Calculated properties

Within LDA, the (11-20) surface of InAl2 (P-3m1) (6.0 Å film) is found to have a vacuum work function of 4.27 eV.
rhombohedral BaIrRhCu (R3m) was studied in PET-OMat-S (machine-learned potential), where its formation energy equals -0.09 eV per atom.
tetragonal Mg2SnSiP4 (I-4) was studied in PBEsol, where its formation energy equals -0.35 eV per atom.
Gold incorporated on the beryllium sublattice (AuBe) in zinc-blende BeSe (sublattice concentration 1/27) was studied in r2SCAN, where its highest spin moment of any atom equals 0.202 μB.
A (0001) film of Au3Cu (about 12 Å thick ({0001} on the underlying hexagonal axes), with Ag for the outermost Au) was studied in vdW-DF3-opt2, where its vacuum work function equals 5.08 eV.
The (10-11) surface of MgBe2N2 (P-3m1) (6.8 Å film) was studied in HSE06, where its calculated energy band gap equals 3.74 eV.
A nanosheet of monoclinic NiS6F2 (C2/m) (2 layers thick) was studied in PBEsol+DMFT (remark: not the ground state), where its largest paramagnetic-state d-shell local moment at long times equals 1.899 μB and its instantaneous d-shell moment (maximum over sites) equals 1.933 μB.
Within r2SCAN, oxygen incorporated on the nitrogen sublattice (ON) (next to 1 Al and 3 Ga) in trigonal InGa3Al2N6 (P31m) (sublattice concentration 1/18) is found to have a lattice parameter along the a axis of 5.592 Å, a length of lattice vector c of 5.210 Å, an average distance from the dopant site to its 4 nearest neighbors of 2.025 Å and a change in average atomic volume of 1.115 %.